crystal & symmetry & case & theory & remark & ¹⁷⁷Hf principal hyperfine coupling constant (smallest in magnitude) [MHz] & principal component of A(¹⁷⁷Hf) with the second-largest magnitude [MHz] & largest-magnitude principal value of the ¹⁷⁷Hf hyperfine tensor [MHz] \\
\hline
polar orthorhombic hafnia & No. 29 & pair made of the H interstitial and a N substitutional on O, charge -1, spin 1/2, on the O site with 3 Hf at a mean 2.10 Å, about C1 symmetry, nucleus: Hf with 7 O at 2.06 to 2.22 Å, 3.54 Å from the atom with the most spin & DFT-HSE06 & hardly checked against measurements for such a metal; this charge is never the stable one; the electron may be partly the host's own; the orbital term is left out, and may be large; the isotropic part lacks core polarization & 28.7 & 31.1 & 31.9 \\